Simulation summary

| compound | system | method | remark | result |
|---|---|---|---|---|
| gas-phase reaction Ga(NMe2)3 + H2S → Ga(NMe2)2(SH) + HNMe2 | - | transition-state theory on ωB97M(2)//PBE0-D3(BJ) | not checked against measurements; the reactants first form a complex; the barrier from the reactants' complex may be much higher | log10 of the reaction frequency per molecule (s⁻¹) in 100 Pa of co-reactant at 200 °C 2.0; log10 of the reaction frequency per molecule (s⁻¹) in 100 Pa of co-reactant at 300 °C 2.1; log10 of the reaction frequency per molecule (s⁻¹) in 100 Pa of co-reactant at 400 °C 2.1 |
| gas-phase reaction AsMe3 + NH3 → AsMe2(NH2) + CH4 | - | transition-state theory on r2SCAN-D4//PBE0-D3(BJ) | not checked against measurements; the barrier from the reactants' complex may be much higher | log10 of the reaction frequency per molecule (s⁻¹) in 100 Pa of co-reactant at 200 °C -23.5; log10 of the reaction frequency per molecule (s⁻¹) in 100 Pa of co-reactant at 300 °C -18.8; log10 of the reaction frequency per molecule (s⁻¹) in 100 Pa of co-reactant at 400 °C -15.4 |
| gas-phase reaction WCl6 + HF → WFCl5 + HCl | - | transition-state theory on PBE0-D3(BJ) | not checked against measurements; the barrier from the reactants' complex may be much higher | log10 of the reaction frequency per molecule (s⁻¹) in 100 Pa of co-reactant at 200 °C -6.5; log10 of the reaction frequency per molecule (s⁻¹) in 100 Pa of co-reactant at 300 °C -4.8; log10 of the reaction frequency per molecule (s⁻¹) in 100 Pa of co-reactant at 400 °C -3.5 |
| the gas-phase reaction InMe2Cl + HF → InMeFCl + CH4 | - | transition-state theory on PBE0-D3(BJ) | not checked against measurements; the barrier from the reactants' complex may be much higher | log10 of the reaction frequency per molecule (s⁻¹) in 100 Pa of co-reactant at 200 °C 0.6; log10 of the reaction frequency per molecule (s⁻¹) in 100 Pa of co-reactant at 300 °C 1.0; log10 of the reaction frequency per molecule (s⁻¹) in 100 Pa of co-reactant at 400 °C 1.4 |
| gas-phase reaction La(iPrCp)3 + HF → La(iPrCp)2F + iPrCpH | - | transition-state theory on PBE0-D3(BJ) | not checked against measurements; the saddle lies below the separated products; the reactants first form a complex; the barrier from the reactants' complex may be much higher | log10 of the reaction frequency per molecule (s⁻¹) in 100 Pa of co-reactant at 200 °C 5.1; log10 of the reaction frequency per molecule (s⁻¹) in 100 Pa of co-reactant at 300 °C 4.7; log10 of the reaction frequency per molecule (s⁻¹) in 100 Pa of co-reactant at 400 °C 4.4 |
| gas-phase reaction Al(tBu)3 + H2O → Al(tBu)2(OH) + isobutane | - | transition-state theory on PBE0-D3(BJ) | not checked against measurements; the reactants first form a complex; the barrier from the reactants' complex may be much higher | log10 of the reaction frequency per molecule (s⁻¹) in 100 Pa of co-reactant at 200 °C 4.5; log10 of the reaction frequency per molecule (s⁻¹) in 100 Pa of co-reactant at 300 °C 4.1; log10 of the reaction frequency per molecule (s⁻¹) in 100 Pa of co-reactant at 400 °C 3.9 |
| gas-phase reaction Ir(MeCp)(chd) + H2 → IrH(chd) + MeCpH | chd: 1,3-cyclohexadiene | transition-state theory on CCSD(T)//PBE0-D3(BJ) | not checked against measurements; the saddle lies below the separated products; oxidative addition wasn't searched | log10 of the reaction frequency per molecule (s⁻¹) in 100 Pa of co-reactant at 200 °C -16.9; log10 of the reaction frequency per molecule (s⁻¹) in 100 Pa of co-reactant at 300 °C -12.1; log10 of the reaction frequency per molecule (s⁻¹) in 100 Pa of co-reactant at 400 °C -8.8 |
| the gas-phase reaction Ge(acac)2 + H2O → Ge(OH)(acac) + Hacac | acac: acetylacetonato | transition-state theory on ωB97M-V | not checked against measurements; the barrier from the reactants' complex may be much higher | log10 of the reaction frequency per molecule (s⁻¹) in 100 Pa of co-reactant at 200 °C -1.4; log10 of the reaction frequency per molecule (s⁻¹) in 100 Pa of co-reactant at 300 °C -0.7; log10 of the reaction frequency per molecule (s⁻¹) in 100 Pa of co-reactant at 400 °C -0.2 |
| gas-phase reaction RuCp(allyl)(CO) + NH3 → RuCp(NH2)(CO) + propene | - | transition-state theory on ωB97M(2)//PBE0-D3(BJ) | not checked against measurements; the barrier from the reactants' complex may be much higher | log10 of the reaction frequency per molecule (s⁻¹) in 100 Pa of co-reactant at 200 °C -10.0; log10 of the reaction frequency per molecule (s⁻¹) in 100 Pa of co-reactant at 300 °C -7.8; log10 of the reaction frequency per molecule (s⁻¹) in 100 Pa of co-reactant at 400 °C -6.3 |
| the gas-phase reaction Ti(C5Me5)(OMe)3 + HF → Ti(C5Me5)F(OMe)2 + MeOH | - | transition-state theory on PBE0-D3(BJ) | not checked against measurements; the reactants first form a complex; the barrier from the reactants' complex may be much higher | log10 of the reaction frequency per molecule (s⁻¹) in 100 Pa of co-reactant at 200 °C 4.2; log10 of the reaction frequency per molecule (s⁻¹) in 100 Pa of co-reactant at 300 °C 3.8; log10 of the reaction frequency per molecule (s⁻¹) in 100 Pa of co-reactant at 400 °C 3.6 |
| gas-phase reaction BCl3 + HF → BFCl2 + HCl | - | transition-state theory on CCSD(T)//PBE0-D3(BJ) | not checked against measurements; the barrier from the reactants' complex may be much higher | log10 of the reaction frequency per molecule (s⁻¹) in 100 Pa of co-reactant at 200 °C -4.7; log10 of the reaction frequency per molecule (s⁻¹) in 100 Pa of co-reactant at 300 °C -3.3; log10 of the reaction frequency per molecule (s⁻¹) in 100 Pa of co-reactant at 400 °C -2.3 |
| gas-phase reaction MoO2(tBu-amd)2 + NH3 → MoO2(NH2)(tBu-amd) + HtBu-amd | tBu-amd: N,N'-di-tert-butylacetamidinato | transition-state theory on PBE0-D3(BJ) | not checked against measurements; the barrier from the reactants' complex may be much higher | log10 of the reaction frequency per molecule (s⁻¹) in 100 Pa of co-reactant at 200 °C -6.4; log10 of the reaction frequency per molecule (s⁻¹) in 100 Pa of co-reactant at 300 °C -5.0; log10 of the reaction frequency per molecule (s⁻¹) in 100 Pa of co-reactant at 400 °C -4.0 |
| gas-phase reaction W(OiPr)6 + H2O → W(OH)(OiPr)5 + iPrOH | - | transition-state theory on ωB97M-V//PBE0-D3(BJ) | not checked against measurements; the barrier from the reactants' complex may be much higher | log10 of the reaction frequency per molecule (s⁻¹) in 100 Pa of co-reactant at 200 °C -8.2; log10 of the reaction frequency per molecule (s⁻¹) in 100 Pa of co-reactant at 300 °C -6.4; log10 of the reaction frequency per molecule (s⁻¹) in 100 Pa of co-reactant at 400 °C -5.1 |
| gas-phase reaction AlH3 + HF → AlH2F + H2 | - | transition-state theory on ωB97M(2)//PBE0-D3(BJ) | not checked against measurements; the reactants first form a complex; the barrier from the reactants' complex may be much higher | log10 of the reaction frequency per molecule (s⁻¹) in 100 Pa of co-reactant at 300 °C 6.5; log10 of the reaction frequency per molecule (s⁻¹) in 100 Pa of co-reactant at 400 °C 6.1 |
| the gas-phase reaction AlBr3 + H2O → AlBr2(OH) + HBr | - | transition-state theory on PBE0-D3(BJ) | not checked against measurements; the saddle lies below the separated products; the reactants first form a complex; the barrier from the reactants' complex may be much higher | log10 of the reaction frequency per molecule (s⁻¹) in 100 Pa of co-reactant at 200 °C 4.5; log10 of the reaction frequency per molecule (s⁻¹) in 100 Pa of co-reactant at 300 °C 4.4; log10 of the reaction frequency per molecule (s⁻¹) in 100 Pa of co-reactant at 400 °C 4.3 |
| gas-phase reaction RuF6 + NH3 → RuF5(NH2) + HF | - | transition-state theory on ωB97M-V//PBE0-D3(BJ) | not checked against measurements; the functionals disagree widely; spin-contaminated; the reactants first form a complex; the barrier from the reactants' complex may be much higher | log10 of the reaction frequency per molecule (s⁻¹) in 100 Pa of co-reactant at 400 °C 6.6 |
| gas-phase reaction MoF6 + H2O → MoF5(OH) + HF | - | transition-state theory on CCSD(T)//PBE0-D3(BJ) | not checked against measurements; the barrier from the reactants' complex may be much higher | log10 of the reaction frequency per molecule (s⁻¹) in 100 Pa of co-reactant at 200 °C -4.6; log10 of the reaction frequency per molecule (s⁻¹) in 100 Pa of co-reactant at 300 °C -3.3; log10 of the reaction frequency per molecule (s⁻¹) in 100 Pa of co-reactant at 400 °C -2.4 |
| gas-phase reaction TiCp(NMe2)3 + H2 → TiCpH(NMe2)2 + HNMe2 | - | transition-state theory on ωB97M-V//PBE0-D3(BJ) | not checked against measurements | log10 of the reaction frequency per molecule (s⁻¹) in 100 Pa of co-reactant at 200 °C -11.0; log10 of the reaction frequency per molecule (s⁻¹) in 100 Pa of co-reactant at 300 °C -8.5; log10 of the reaction frequency per molecule (s⁻¹) in 100 Pa of co-reactant at 400 °C -6.8 |
| the gas-phase reaction SiMe3Cl + HF → SiMe3F + HCl | - | transition-state theory on r2SCAN-D4//PBE0-D3(BJ) | not checked against measurements; the barrier from the reactants' complex may be much higher | log10 of the reaction frequency per molecule (s⁻¹) in 100 Pa of co-reactant at 200 °C -7.7; log10 of the reaction frequency per molecule (s⁻¹) in 100 Pa of co-reactant at 300 °C -5.9; log10 of the reaction frequency per molecule (s⁻¹) in 100 Pa of co-reactant at 400 °C -4.6 |
| gas-phase reaction Mo(iPrCp)2H2 + NH3 → Mo(iPrCp)H2(NH2) + iPrCpH | - | transition-state theory on r2SCAN-D4//PBE0-D3(BJ) | not checked against measurements; the saddle lies below the separated products; the functionals disagree widely; the barrier from the reactants' complex may be much higher | log10 of the reaction frequency per molecule (s⁻¹) in 100 Pa of co-reactant at 200 °C -16.8; log10 of the reaction frequency per molecule (s⁻¹) in 100 Pa of co-reactant at 300 °C -13.6; log10 of the reaction frequency per molecule (s⁻¹) in 100 Pa of co-reactant at 400 °C -11.3 |
| gas-phase reaction Hf(OEt)4 + H2O → Hf(OH)(OEt)3 + EtOH | - | transition-state theory on ωB97M(2)//PBE0-D3(BJ) | not checked against measurements; the saddle lies below the separated products; the reactants first form a complex; the barrier from the reactants' complex may be much higher | log10 of the reaction frequency per molecule (s⁻¹) in 100 Pa of co-reactant at 200 °C 2.1; log10 of the reaction frequency per molecule (s⁻¹) in 100 Pa of co-reactant at 300 °C 1.9; log10 of the reaction frequency per molecule (s⁻¹) in 100 Pa of co-reactant at 400 °C 1.9 |
| gas-phase reaction Ti(NMe2)4 + H2O → Ti(NMe2)3(OH) + HNMe2 | - | transition-state theory on PBE0-D3(BJ) | not checked against measurements; the barrier from the reactants' complex may be much higher | log10 of the reaction frequency per molecule (s⁻¹) in 100 Pa of co-reactant at 200 °C 1.6; log10 of the reaction frequency per molecule (s⁻¹) in 100 Pa of co-reactant at 300 °C 1.7; log10 of the reaction frequency per molecule (s⁻¹) in 100 Pa of co-reactant at 400 °C 1.8 |
| the gas-phase reaction SiBr4 + H2O → SiBr3(OH) + HBr | - | transition-state theory on CCSD(T)//PBE0-D3(BJ) | not checked against measurements; the barrier from the reactants' complex may be much higher | log10 of the reaction frequency per molecule (s⁻¹) in 100 Pa of co-reactant at 200 °C -6.7; log10 of the reaction frequency per molecule (s⁻¹) in 100 Pa of co-reactant at 300 °C -5.0; log10 of the reaction frequency per molecule (s⁻¹) in 100 Pa of co-reactant at 400 °C -3.8 |
| the gas-phase reaction CoI2 + H2 → CoHI + HI | - | transition-state theory on PBE0-D3(BJ) | not checked against measurements; the saddle lies below the separated products; spin-orbit coupling is treated only roughly; oxidative addition wasn't searched | log10 of the reaction frequency per molecule (s⁻¹) in 100 Pa of co-reactant at 200 °C -9.2; log10 of the reaction frequency per molecule (s⁻¹) in 100 Pa of co-reactant at 300 °C -6.2; log10 of the reaction frequency per molecule (s⁻¹) in 100 Pa of co-reactant at 400 °C -4.3 |
| gas-phase reaction Co(iPr-amd)3 + H2O → Co(OH)(iPr-amd)2 + HiPr-amd | iPr-amd: N,N'-diisopropylacetamidinato | transition-state theory on PBE0-D3(BJ) | not checked against measurements; the products need a change of spin; the barrier from the reactants' complex may be much higher | log10 of the reaction frequency per molecule (s⁻¹) in 100 Pa of co-reactant at 200 °C -5.7; log10 of the reaction frequency per molecule (s⁻¹) in 100 Pa of co-reactant at 300 °C -4.3; log10 of the reaction frequency per molecule (s⁻¹) in 100 Pa of co-reactant at 400 °C -3.3 |
| gas-phase reaction SiMe4 + NH3 → SiMe3(NH2) + CH4 | - | transition-state theory on r2SCAN-D4//PBE0-D3(BJ) | not checked against measurements; the barrier from the reactants' complex may be much higher | log10 of the reaction frequency per molecule (s⁻¹) in 100 Pa of co-reactant at 200 °C -19.4; log10 of the reaction frequency per molecule (s⁻¹) in 100 Pa of co-reactant at 300 °C -15.4; log10 of the reaction frequency per molecule (s⁻¹) in 100 Pa of co-reactant at 400 °C -12.6 |
| gas-phase reaction Sc(iPr-amd)3 + H2O → Sc(OH)(iPr-amd)2 + HiPr-amd | iPr-amd: N,N'-diisopropylacetamidinato | transition-state theory on PBE0-D3(BJ)//ωB97M-V | not checked against measurements; the saddle lies below the separated products; the reactants first form a complex; the barrier from the reactants' complex may be much higher | log10 of the reaction frequency per molecule (s⁻¹) in 100 Pa of co-reactant at 200 °C 2.1; log10 of the reaction frequency per molecule (s⁻¹) in 100 Pa of co-reactant at 300 °C 1.9; log10 of the reaction frequency per molecule (s⁻¹) in 100 Pa of co-reactant at 400 °C 1.9 |
| gas-phase reaction Al(OiPr)3 + H2O → Al(OH)(OiPr)2 + iPrOH | - | transition-state theory on r2SCAN-D4//PBE0-D3(BJ) | not checked against measurements; the saddle lies below the separated products; the reactants first form a complex; the barrier from the reactants' complex may be much higher; at the collision or kT/h limit | log10 of the reaction frequency per molecule (s⁻¹) in 100 Pa of co-reactant at 400 °C 6.9 |
| gas-phase reaction Ga(OEt)3 + NH3 → Ga(NH2)(OEt)2 + EtOH | - | transition-state theory on r2SCAN-D4//PBE0-D3(BJ) | not checked against measurements; the saddle lies below the separated products; the reactants first form a complex; the barrier from the reactants' complex may be much higher | log10 of the reaction frequency per molecule (s⁻¹) in 100 Pa of co-reactant at 200 °C 5.7; log10 of the reaction frequency per molecule (s⁻¹) in 100 Pa of co-reactant at 300 °C 5.1; log10 of the reaction frequency per molecule (s⁻¹) in 100 Pa of co-reactant at 400 °C 4.8 |
| gas-phase reaction AlHMe2 + NH3 → AlHMe(NH2) + CH4 | - | transition-state theory on ωB97M-V//PBE0-D3(BJ) | not checked against measurements; the barrier from the reactants' complex may be much higher | log10 of the reaction frequency per molecule (s⁻¹) in 100 Pa of co-reactant at 200 °C 0.1; log10 of the reaction frequency per molecule (s⁻¹) in 100 Pa of co-reactant at 300 °C 0.6; log10 of the reaction frequency per molecule (s⁻¹) in 100 Pa of co-reactant at 400 °C 1.0 |
| gas-phase reaction Ti(OtBu)4 + H2 → TiH(OtBu)3 + tBuOH | - | transition-state theory on ωB97M(2)//PBE0-D3(BJ) | not checked against measurements | log10 of the reaction frequency per molecule (s⁻¹) in 100 Pa of co-reactant at 200 °C -13.5; log10 of the reaction frequency per molecule (s⁻¹) in 100 Pa of co-reactant at 300 °C -10.6; log10 of the reaction frequency per molecule (s⁻¹) in 100 Pa of co-reactant at 400 °C -8.5 |
| the gas-phase reaction TiEt4 + H2S → TiEt3(SH) + C2H6 | - | transition-state theory on ωB97M(2)//PBE0-D3(BJ) | not checked against measurements; the barrier from the reactants' complex may be much higher | log10 of the reaction frequency per molecule (s⁻¹) in 100 Pa of co-reactant at 200 °C -2.4; log10 of the reaction frequency per molecule (s⁻¹) in 100 Pa of co-reactant at 300 °C -1.7; log10 of the reaction frequency per molecule (s⁻¹) in 100 Pa of co-reactant at 400 °C -1.2 |